{"compound": "Ga-Zn-O in the amorphous phase (Ga:Zn at. ratio 1:5)", "system": "Zn atom (with a share of the trapped electrons; neighbours O at 2.01, 2.04 and 2.05 Å; nearest metal Ga at 2.46 Å; 1.75 Å from the defect) at an O vacancy holding one H (charge -1; as H on metal; the missing O was bonded to 1 Ga and 3 Zn; nearest metals Ga at 1.6 Å, Zn at 1.7 Å, Zn at 2.1 Å, Zn at 2.2 Å and Zn at 3.0 Å)", "method": "DFT (r2SCAN)", "remark": "a learned potential made the glass; it may ionize in a larger cell; metals trap two of the electrons, and in HSE06 such forms are almost never as stable as charge +1", "gain ΔN_s in sphere-integrated s-state occupation, referenced to the same atom in the defect-free system": 0.07}
{"compound": "ferroelectric LiTaO3", "space_group": "R3c", "system": "substitutional Ba impurity at the Ta site", "method": "DFT (r2SCAN)", "barium Bader net charge at a total defect charge of +3 [e]": 1.64, "barium Bader net charge at a total defect charge of +1 [e]": 1.61, "barium Bader net charge at a total defect charge of -1 [e]": 1.57, "barium Bader net charge at a total defect charge of -3 [e]": 1.53}
{"compound": "Pt diffusion along the (10-12)[1-210] symmetric tilt grain boundary in hcp Ru", "method": "RPBE", "remark": "the same calculation in r2SCAN missed its lab check", "ΔE_sub of Pt relative to the most stable Pt state there [eV]": 0.00, "relative stability of the Pt_Ru–V_Ru pair (energy above the most stable Pt state there) [eV]": 1.19}
{"compound": "monoclinic HfO2 of space group P21/c doped with Y at a 3.12% cation-site fraction and F at a 1.56% anion-site fraction", "system": "σ = 0, single SQS configuration, Hf31YO63F", "method": "DFT (r2SCAN)", "remark": "not checked against measurements", "⟨ε_∞⟩": 4.50}
{"compound": "Co interstitial inside the layer of free-standing monolayer 1T-HfS2", "method": "hybrid DFT (HSE06)", "remark": "the same atoms are lower as another defect; not checked against measurements", "binding energy of the free neutral atom to the sheet (positive if bound) [eV]": 2.20}
{"compound": "MoH2(EtCp)2 adsorbed on Mo(110) precovered with 9.1 O per nm²", "system": "1.75 nm² surface supercell", "method": "rev-vdW-DF2", "remark": "this method missed its lab check on clean surfaces; an adsorbate's ring lies on the surface, and has nearly left its metal; it may split as it lands", "adsorption energy difference from the bare surface (positive if weaker) [eV]": 1.22}
{"compound": "O vacancy near the SiO2/Si0.75Ge0.25(110) interface, with Si0.75Ge0.25 strained to Si", "system": "at a depth of 4.3 Å in amorphous SiO2 from interface 1, 2-fold coordinated by Si", "method": "hybrid DFT (HSE06)", "remark": "one site in one model; one charge is only metastable; this method missed its lab check; includes rebonding", "configuration coordinate displacement ΔQ for the +2/0 transition [amu^½ Å]": 13.4}
{"compound": "Ga2O3 with an amorphous structure", "system": "O atom (bonded to 3 Ga; 3.10 Å from the defect) at interstitial H (charge -1; as H on metal; nearest metals Ga at 1.5 Å, Ga at 2.4 Å, Ga at 3.1 Å, Ga at 3.2 Å and Ga at 3.3 Å)", "method": "DFT (r2SCAN)", "remark": "not checked against measurements; a learned potential made the glass; usually not the lowest form at this charge; without the cell's charged background, about 0.2 eV higher per unit of positive charge; with the core hole its sign may differ", "initial-state contribution to the O 1s binding energy shift from the average over O atoms in the defect-free film [eV]": 0.03, "O 1s binding energy shift in the initial-state approximation, relative to the same atom without the defect [eV]": -0.34}
{"compound": "added Pd atom in a-HfO2", "system": "q = 0, ensemble mean over amorphous models, lowest-energy site in each", "method": "DFT (r2SCAN)", "remark": "not checked against measurements; a learned potential made the glass; the glass settled further in some cells", "incorporation energy with respect to bulk Pd [eV]": 1.49, "E_sol vs. isolated Pd atom [eV]": -2.60}
{"compound": "1L-ZrS2 on polar 1L-CuInP2Se6", "system": "√3×√3 matched to 1×1, rotated by 30°, polar layer strained for commensurability, going from polar dipole away from ZrS2 to polar dipole toward it", "method": "optB86b-vdW", "remark": "not checked against measurements; rough, as the gap is nearly or fully closed", "change in the vacuum electrostatic potential offset V_top − V_bottom [V]": 0.585, "change in valence band offset (ZrS2 VBM minus polar-layer VBM) [eV]": -0.255, "change in the conduction band discontinuity ΔE_c (ZrS2 minus polar layer) [eV]": -0.273, "Δ[⟨φ⟩(ZrS2 atoms) − ⟨φ⟩(polar-layer atoms)] [V]": 0.266}
{"compound": "Al3 Ta1", "space_group": "I4/mmm", "system": "D0_22, constant P = 8 GPa, tension ∥ [001], other stress components relaxed, stress and strain relative to the hydrostatically compressed cell", "method": "DFT (r2SCAN)", "strain enthalpy at 15% tensile strain [meV atom⁻¹]": 271.1}
{"compound": "silicon-doped monoclinic Hf0.5Zr0.5O2, S.G. P21/c, 3.12% cation-site doping, 3.12% of O sites vacant and uncompensated", "system": "σ = 0, single SQS configuration, Zr16Hf15SiO62", "method": "HSE06 on r2SCAN+rVV10 geometries", "remark": "not checked against measurements", "total energy relative to the ferroelectric orthorhombic phase (Pca21) [meV per formula unit]": -46.2}
{"compound": "Al1 N1", "system": "substitutional Mo impurity at the Al site, charge +2, spin 1/2, about Cs symmetry, nucleus: Al with 4 N at 1.86 to 1.94 Å, 3.21 Å from the atom with the most spin, mean of 2 alike", "method": "hybrid DFT (HSE06)", "²⁷Al quadrupolar coupling constant [MHz]": 6.97, "nuclear quadrupole coupling asymmetry η": 0.47, "Voronoi spin population of the atom [electrons]": 0.008, "local s-channel spin population (PAW-sphere projection) [electrons]": 0.002, "p-projected spin magnetization within the atom's PAW sphere [electrons]": 0.004, "d contribution to the site's PAW-sphere spin magnetisation [electrons]": 0.001}
{"compound": "N1 Zr1", "space_group": "Fm-3m", "system": "substitutional Hf impurity at the Zr site, chemical-potential range limited by precipitation of the pure elements or by vacancies forming spontaneously, without other compounds as competing phases", "method": "PBEsol on r2SCAN geometries", "remark": "not checked against measurements", "dissolution energy of Hf from bulk Hf (Zr-rich) [eV]": -0.38, "dissolution energy of Hf from bulk Hf (N-rich) [eV]": -3.36}
{"compound": "zinc-blende GaP", "space_group": "F-43m", "system": "Cl on P's site, charge 0, atom: Ga with 3 P at 2.37 to 2.65 Å, 1 Ga at 2.71 Å and 1 Cl at 2.90 Å, 2.9 Å from the defect", "method": "HSE06 ΔSCF on r2SCAN geometries", "remark": "such values missed their lab check, which had only other elements; one k-point can split like atoms by about 0.3 eV", "Ga 2p XPS chemical shift relative to the defect-free host [eV]": -0.31}
{"compound": "monoclinic ZrO2", "space_group": "P21/c", "system": "complex of a substitutional N impurity at the O site and a substitutional La impurity at the Zr site, lowest-energy configuration for each charge state", "method": "hybrid DFT (HSE06)", "remark": "it may have changed its form; not checked against measurements", "ΔE_form (-2% biaxial strain, (001) plane, q = 0) [meV]": 300}
{"compound": "Ga vacancy near the pseudomorphic Al0.25Ga0.75N/GaN(0001) interface", "system": "1.6 Å deep on the Al0.25Ga0.75N side of interface 1 with Ga-polar (0001) GaN, 4 N neighbours", "method": "hybrid DFT (HSE06)", "remark": "one site in one model; a broken-symmetry spin state; this method missed its lab check", "defect effective U parameter centered on charge state 0 [eV]": 0.71}
{"compound": "a 2-atom Zn cluster on α-cristobalite SiO2(101) with 4.9 single silanols per nm²", "system": "unreacted with the surface", "method": "r2SCAN+rVV10", "remark": "this method missed its lab check; the heaped form may be barely stable, or a saddle", "heaped or upright minus flat-lying energy difference [eV]": 0.18}
{"compound": "ordered In0.75Al0.25As", "space_group": "P-43m", "system": "substitutional Rh impurity at the Al site, atomically ordered alloy", "method": "r2SCAN+rVV10", "remark": "the spin is unsure", "N_unpaired (q = +2)": 0.0, "N_unpaired (q = +1)": 1, "m_loc(Rh), q = +1, PAW-sphere projection [Bohr magnetons]": 0.39}
{"compound": "bare Ge(100), with buckled dimers (p(2×2))", "system": "surface Ge atom (bonded to 3 Ge, and to C of the adsorbate; 0.5 Å below the adsorbate-free surface's top heavy atom) beside the adsorbed product of the step MgCp2 → Mg(C5H5)* + C5H5*, coverage 0.78 per nm²", "method": "r2SCAN on r2SCAN+rVV10 geometries", "remark": "the product may have lower forms", "ground-state Bader charge of Ge [e]": 0.27, "Bader charge of Ge with the core hole (hole charge included) [e]": -0.01}
{"compound": "Al(CH3)2Cl adsorbed on Al-terminated RuAl(100) precovered with 1.9 dmbd per nm²", "system": "1.61 nm² cell, dmbd: 2,3-dimethylbutadiene", "method": "optB88-vdW//rev-vdW-DF2", "remark": "the same calculation in rev-vdW-DF2 missed its lab check on clean surfaces; the clean surface's cell may differ in width", "adsorption energy difference from the bare surface (positive if weaker) [eV]": 0.15}
{"compound": "RhAl", "space_group": "Pm-3m", "system": "randomly placed F atoms on Rh sites, 11.8 per 100 lattice sites, or 24% of the Rh sites", "method": "DFT-PBEsol", "remark": "the lattice partly rebuilt itself on relaxing", "density [g cm⁻³]": 6.86, "(V − V_perfect)/V_perfect at equal number of lattice sites (uncertainty ≥ 0.5 pp) [%]": 1.6}
{"compound": "R-type GaSe bilayer shifted halfway from AbbA BccB to AbbA CaaC stacking", "system": "biaxial strain of -4%, stacking sequence read from the bottom up, capital letters denote anions", "method": "HSE06-D3(BJ) on r2SCAN+rVV10 geometries", "remark": "not checked against measurements; sensitive to the layer spacing, which this method didn't relax", "total energy relative to the AbbA BccB-stacked bilayer [meV per unit cell]": 17.46}
{"compound": "product-complex minimum on the gas-phase potential energy surface for the protolysis InF3 + PH3 → In(PH2)F2 + HF", "system": "in the singlet electronic state", "method": "PW6B95-D3(BJ)//ωB97X-D3(BJ)", "remark": "not checked against measurements", "H − H(separated reactants) at 298 K [kJ/mol]": -92.7}
{"compound": "lone aluminum adatom at an A step on Al(111) whose edge has antimony in every second site", "method": "transition-state theory on PBEsol with r2SCAN+rVV10's prefactor", "remark": "the same calculation in r2SCAN+rVV10 missed its lab check on barriers; the adatom is metastable, as it's lower once it enters or rearranges the surface; the added element's arrangement is assumed; the prefactor is assumed, and may be tenfold off; only a scale, as the barrier is under 3 kT", "exchange rate per path for step descent at 25 °C [s⁻¹]": 8e+11, "exchange rate per path for step descent at 100 °C [s⁻¹]": 1.1e+12, "exchange rate per path for step descent at 250 °C [s⁻¹]": 1.5e+12, "exchange rate per path for step descent at 400 °C [s⁻¹]": 1.8e+12}
{"compound": "C1 Nb1", "space_group": "Fm-3m", "system": "interstitial Ge diffusion", "method": "optB86b-vdW on r2SCAN geometries", "remark": "not checked against measurements", "barrier to long-range 3D migration [eV]": 3.49, "dissolution energy of Ge at the rate-limiting saddle point (reference: bulk germanium) [eV]": 11.17, "energy of the true interstitial relative to the lowest-energy configuration, in which it occupies a host site [eV]": 1.20, "diffusion barrier between interstitial sites, excluding paths that rest on a host atom's site [eV]": 2.28}
{"compound": "Al1 As1", "space_group": "F-43m", "system": "compression ∥ [110], all other σ_ij = 0", "method": "DFT (r2SCAN)", "ε_trans along [001] at ε_axial = −0.8% [%]": 0.4, "ε_trans along [001] at ε_axial = −2% [%]": 0.9, "ε_trans along [001] at ε_axial = −4% [%]": 1.8, "ε_trans along [001] at ε_axial = −6% [%]": 2.6, "ε_trans along [001] at ε_axial = −8% [%]": 3.4, "ε_trans along [001] at ε_axial = −10% [%]": 4.2}
{"compound": "amorphous indium gallium zinc oxide with an atomic ratio of In:Ga:Zn = 2:3:1", "system": "O atom (bonded to 1 In and 2 Ga; 3.95 Å from the defect) at an O vacancy (charge 0; the missing O was bonded to 2 In and 2 Ga; nearest metals Ga at 1.6 Å, In at 2.0 Å, In at 2.2 Å, Ga at 2.2 Å and Zn at 3.5 Å)", "method": "DFT (r2SCAN)", "remark": "not checked against measurements; a learned potential made the glass; with the core hole its sign may differ", "initial-state contribution to the O 1s binding energy shift from the average over O atoms in the defect-free film [eV]": 0.10, "O 1s binding energy shift in the initial-state approximation, relative to the same atom without the defect [eV]": -0.02}
{"compound": "C", "space_group": "Fd-3m", "system": "substitutional Pd, spin-polarized, total moment 3 μB at charge state -1 and 2 μB at charge state -2", "method": "HISS", "remark": "from an extrapolated curve; such barriers missed their lab check, and real ones can be far lower", "classical barrier for electron capture at charge state -1 (configuration-coordinate diagram) [eV]": 0.06}
{"compound": "amorphous-phase Y2O3", "system": "reaction Y-O + NH3 → Y-NH2 + H-O of one molecule with one Y-O bond, one scissile bond of 2.19 Å selected for a low-lying transition state, with 6 O around the target Y and 3 Y around the leaving O, whose other bonds are at 113° and 124° to it", "method": "r2SCAN+rVV10", "remark": "a learned potential made the glass; other bonds change too; includes a lasting rearrangement of the glass", "ΔE_ZPE (free gas + empty glass → pre-reactive complex) [eV]": 0.12}
{"compound": "θ-TaN(0001), with a full layer of NH in the places of the next N", "system": "Hf atom (in C6H18HfN3; bonded to 3 N, and to 3 N of the surface) of the adsorbed product of the step N-H* + Hf(NMe2)4 → N-Hf(NMe2)3* + HNMe2, coverage 1.12 per nm²", "method": "r2SCAN ΔSCF on r2SCAN+rVV10 geometries", "remark": "its lab check passed, but had no case like this; an idealized termination; the program warned about the relaxation's electronic state; the slab is probably too thin, so it may be 0.4 eV off; its calibration, in a metal, may not carry over; the product may have lower forms; less sure for a transition metal in a compound", "Hf 4f7/2 binding energy (referenced to the Fermi level, calibrated to one measured line) [eV]": 15.07}
{"compound": "rearranged form of bare β-Si3N4(0001)", "system": "one impact of a neutral 35 eV Ar atom, incident along the normal, aimed at a point 0.1 Å from the highest Si atom, on a line that passes 0.10 Å from Si 0.6 Å below the top and 1.66 Å from N at the top, slab at 0 K", "method": "PBEsol on r2SCAN geometries", "remark": "not checked against measurements; one trajectory, not a mean", "E_final − E_initial (relaxed slab + outgoing species at rest vs. untouched slab + free projectile) [eV]": 1.04}